{"compound": "Ca5Si2O12S", "space_group": "Pnma, no. 62", "system": "at 300 K", "method": "r²SCAN", "frequency below which phonons contribute 50% of κL [cm⁻¹]": 78}
{"compound": "Al3Fe2Y3O12", "space_group": "Ia-3d, no. 230", "system": "at 300 K", "method": "r2SCAN+U", "frequency below which phonons contribute 50% of κL [cm⁻¹]": 59, "frequency below which phonons contribute 90% of κL [cm⁻¹]": 137}
{"compound": "K2B12H12", "space_group": "Fm-3, no. 202", "system": "at 600 K", "method": "r²SCAN", "frequency below which phonons contribute 50% of κL [cm⁻¹]": 45}
{"compound": "TaCoSr2O6", "space_group": "Fm-3m, no. 225", "system": "at 600 K", "method": "r2SCAN+U", "frequency below which phonons contribute 50% of κL [cm⁻¹]": 133, "frequency below which phonons contribute 90% of κL [cm⁻¹]": 387}
{"compound": "Mg3Si9B36C", "space_group": "R3m, no. 160", "system": "at 600 K", "method": "r²SCAN", "frequency below which phonons contribute 50% of κL [cm⁻¹]": 310, "frequency below which phonons contribute 90% of κL [cm⁻¹]": 560}
{"compound": "Fe2(HPO3)3", "space_group": "P63/m", "system": "at 300 K", "method": "r2SCAN+U", "frequency below which phonons contribute 90% of κL [cm⁻¹]": 128}
{"compound": "CaMg2P2O8", "space_group": "P-3, no. 147", "system": "at 300 K", "method": "r²SCAN", "frequency below which phonons contribute 50% of κL [cm⁻¹]": 75, "frequency below which phonons contribute 90% of κL [cm⁻¹]": 227}
{"compound": "AuCuF6", "space_group": "R-3, no. 148", "system": "at 300 K", "method": "r²SCAN", "frequency below which phonons contribute 50% of κL [cm⁻¹]": 52, "frequency below which phonons contribute 90% of κL [cm⁻¹]": 183}
{"compound": "FeH2P2O7", "space_group": "C2/c, no. 15", "system": "at 300 K", "method": "r2SCAN+U", "frequency below which phonons contribute 50% of κL [cm⁻¹]": 68, "frequency below which phonons contribute 90% of κL [cm⁻¹]": 174}
{"compound": "Cu7YO12", "space_group": "Im-3, no. 204", "system": "at 300 K", "method": "r²SCAN", "frequency below which phonons contribute 50% of κL [cm⁻¹]": 66, "frequency below which phonons contribute 90% of κL [cm⁻¹]": 208}
{"compound": "SnPtMnO6", "space_group": "P42nm, no. 102", "system": "at 300 K", "method": "r2SCAN+U", "frequency below which phonons contribute 50% of κL [cm⁻¹]": 88, "frequency below which phonons contribute 90% of κL [cm⁻¹]": 171}
{"compound": "C2H6N4O4PRb", "space_group": "Fdd2, no. 43", "system": "at 300 K", "method": "r2SCAN+rVV10", "frequency below which phonons contribute 90% of κL [cm⁻¹]": 116}
{"compound": "WP3O9", "space_group": "Cc, no. 9", "system": "at 300 K", "method": "r2SCAN+U", "frequency below which phonons contribute 50% of κL [cm⁻¹]": 42, "frequency below which phonons contribute 90% of κL [cm⁻¹]": 358}
{"compound": "Y3Sb5O12", "space_group": "I-43m, no. 217", "system": "at 300 K", "method": "r²SCAN", "frequency below which phonons contribute 90% of κL [cm⁻¹]": 139}
{"compound": "GeSi2O6", "space_group": "C2/c, no. 15", "system": "at 600 K", "method": "r²SCAN", "frequency below which phonons contribute 50% of κL [cm⁻¹]": 97, "frequency below which phonons contribute 90% of κL [cm⁻¹]": 388}
{"compound": "AlKP4O12", "space_group": "C2/m, no. 12", "system": "at 600 K", "method": "r²SCAN", "frequency below which phonons contribute 50% of κL [cm⁻¹]": 119}
{"compound": "AlLiB14", "space_group": "Imma, no. 74", "system": "at 600 K", "method": "r²SCAN", "frequency below which phonons contribute 50% of κL [cm⁻¹]": 394}
{"compound": "CsFeMo2O8", "space_group": "P-3", "system": "at 300 K", "method": "r2SCAN+U", "frequency below which phonons contribute 50% of κL [cm⁻¹]": 62}
{"compound": "Fe4Cu3SmO12", "space_group": "Im-3, no. 204", "system": "at 300 K", "method": "r2SCAN+U", "frequency below which phonons contribute 50% of κL [cm⁻¹]": 65, "frequency below which phonons contribute 90% of κL [cm⁻¹]": 209}
{"compound": "PbB5O7F3", "space_group": "Cmc21, no. 36", "system": "at 300 K", "method": "r²SCAN", "frequency below which phonons contribute 50% of κL [cm⁻¹]": 98}